Computed values

HSE06 on r²SCAN+rVV10 geometries gives Pca2₁ ZrO2 with 6.25% Ca on cation sites, compensated by vacancies on 3.12% of O sites (fully relaxed, single Zr30Ca2O62 SQS) (remark: not checked against measurements; the polar phase is strongly distorted) a calculated energy gap (counting any defect levels) of 5.34 eV.
DFT-HSE06 gives Ca-Nb co-doped wurtzite GaN with 33.3% Ca and 16.7% Nb on the cation sites (fully relaxed, single Ga24Ca16Nb8N48 SQS) (remark: this method missed its lab check) a calculated energy gap (counting any defect levels) of 2.10 eV.
r²SCAN+rVV10 predicts that a 180° domain wall on the (100) plane of Pca2_1 HfO2 (with polar layers in register and the tetragonal pattern intact, strained +2% biaxially in the plane normal to the polar axis) (remark: not checked against measurements) has a calculated energy gap (of a single domain, on the supercell's k-mesh) of 4.97 eV, a calculated energy gap (with the walls, on the supercell's k-mesh) of 4.87 eV, a ΔE_VBM relative to a single domain of 0.04 eV and a conduction band edge energy referenced to the single-domain conduction band edge of -0.06 eV.
HSE06 on r²SCAN+rVV10 geometries predicts that the antipolar Pbca phase of Hf0.5Zr0.5O2 with Ga substituted on 6.25% of the cation sites and 1.56% of the O sites vacant for charge compensation (polar-phase (111) in-plane lattice, ε∥ = -2%, this phase in its lowest-energy epitaxial orientation, single quasirandom Hf15Zr15Ga2O63 supercell) (remark: not checked against measurements) has a calculated energy gap (counting any defect levels) of 5.05 eV.
HSE06 on r²SCAN+rVV10 geometries gives tetragonal (P42/nmc) ZrO2 doped with 3.12 at.% Ti (cation basis) (fully relaxed, single Zr31TiO64 SQS) (remark: not checked against measurements) a calculated energy gap (counting any defect levels) of 5.21 eV.
HSE06 on r²SCAN+rVV10 geometries predicts that Pca2₁ ZrO2 with 12.5% Sb on cation sites, compensated by vacancies on 3.12% of O sites (zero external stress, single Zr28Sb4O62 SQS cell, concerted ferroelectric switching by O migration across the cation layers via Pbcm) has a calculated energy gap (at the transition state) of 2.98 eV.
r²SCAN+rVV10 gives zinc blende Al0.75Sc0.25N with O on 6.25% of the anion sites and compensating vacancies on 2.08% of the cation sites (stress-free, one quasi-random Al35Sc12N45O3 cell) (remark: the same calculation in HSE06 missed its lab check) a calculated energy gap (counting any defect levels) of 2.44 eV.
HSE06 on r²SCAN+rVV10 geometries gives Ce-doped Pbcn HfO2 (6.25 cat.% Ce) (polar-phase (111) in-plane lattice, ε∥ = +3%, this phase in its lowest-energy epitaxial orientation, single quasirandom Hf30Ce2O64 supercell) (remark: not checked against measurements) a calculated energy gap (counting any defect levels) of 4.16 eV.
HSE06 on r²SCAN+rVV10 geometries gives Al0.75Sc0.25N in the flat-layer P6_3/mmc-type hexagonal structure (planarity imposed), 16.7% of cation sites occupied by Y (Al28Sc12Y8N48 SQS supercell, one configuration, coherent with wurtzite (0001) at +1% biaxial strain) (remark: this method missed its lab check) a calculated energy gap (counting any defect levels) of 2.36 eV.
r²SCAN+rVV10 gives O-deficient, Mg-doped monoclinic HfO2 (P21/c), 3.12% of cation sites holding Mg and 1.56% of O sites empty for charge neutrality (polar-phase (111) in-plane lattice, ε∥ = 0%, this phase in its lowest-energy epitaxial orientation, single quasirandom Hf31MgO63 supercell) (remark: not checked against measurements; the monoclinic phase is strongly distorted) a calculated energy gap (counting any defect levels) of 4.43 eV.
HSE06 on r²SCAN+rVV10 geometries gives wurtzite-type Al0.67Sc0.33N substituted with beryllium on 12.5% of the cation sites and compensating nitrogen vacancies on 4.17% of the nitrogen sites (stress-free, one Al26Sc16Be6N46 SQS, most favourable unconstrained ferroelectric reversal path identified in a cell of 48 f.u.) a calculated energy gap (at the transition state) of 2.09 eV.
DFT-PBEsol gives wurtzite AlN with Sr on 4.17% of the cation sites and Ge on 4.17% of the cation sites (stress-free, one quasi-random Al44Sr2Ge2N48 cell) (remark: the same calculation in HSE06 missed its lab check) a calculated energy gap (counting any defect levels) of 2.99 eV.